WPtAg [No. 129] ((001) biaxial strain, ε_∥ = +2.4%, ε_⊥ = 0) was studied in HSEsol, where its calculated E_gap equals 0.00 eV.
In2PSb [Pmn21] was studied in PET-OMAD-S (machine-learned potential), where its K_0 equals 50 GPa.
RuPd5 [No. 189] (-1.5% [11-20] uniaxial strain) was studied in r2SCAN+rVV10 (remark: doubtful: the average over energy may be far from the value at the Fermi level itself, and can even change the other way), where its DOS within ~0.2 eV of E_F equals 1.790 states/eV per atom.
CoNi2Al3 [No. 164] was studied in r2SCAN+rVV10, where its volume per atom equals 11.5 Å3/atom.
Within rigid-ion Morse (force field), hexagonal ZnTiO3 (+1.2% isotropic strain within the (0001) plane) is found to have a volume per atom of 10.5 Å3/atom.
Within DFT (LDA), greenockite (CdS) (-2% [0001] uniaxial strain) is found to have a calculated smallest valence-to-conduction band gap at the same k-point of 0.911 eV. Experimentally, unstrained CdS (P63mc) has a band gap of 2.42 eV (bulk).
Sc2TiRuAl2 [No. 107] was studied in vdW-DF-cx (remark: doubtful: it includes the strain energy of another functional's geometry), where its energy of mixing ΔE_mix (reference states: Sc3RuAl2 and Ti3RuAl2, both in space group P4/mmm) equals 5.768 meV atom⁻¹.
Within optB88-vdW, PtPdAgIn [No. 47] is found to have a DOS within ~0.2 eV of E_F of 0.219 states/eV per atom and an average Fermi velocity of 5.718 10⁵ m/s.
Within hybrid DFT (HSE06), Mg2CdZnSe4 [No. 8] (-0.8% isotropic strain within the (001) plane) is found to have a calculated smallest valence-to-conduction band gap at the same k-point of 2.599 eV.
Within hybrid DFT (HSE06), Ti4RuPd [No. 123] (remark: without LO-TO splitting) is found to have a highest optical phonon frequency at Γ of 341 cm^-1.
NbRu2 [I4/mmm] was studied in DFT-PBEsol (remark: without LO-TO splitting), where its highest optical phonon frequency at Γ equals 234 cm^-1.
PtNiGeSi [Pmm2] (at 2.5 GPa) was studied in DFT-PBEsol, where its DOS within ~0.2 eV of E_F equals 0.243 states/eV per atom and its average Fermi velocity equals 6.287 10⁵ m/s.
In5AlAs2Sb4 [No. 156] was studied in PET-OMat-S (machine-learned potential), where its formation energy per atom equals -0.14 eV/atom.
Within MN15-L, AuCu2Zn [No. 47] is found to have a calculated E_gap of 0.00 eV.
Within BEEF-vdW, Mg5S4Se [No. 139] is found to have a formation energy per atom of -1.46 eV/atom.
Within HSEsol, Tl3In2I5 [C2/m] is found to have a calculated smallest valence-to-conduction band gap at the same k-point of 2.226 eV.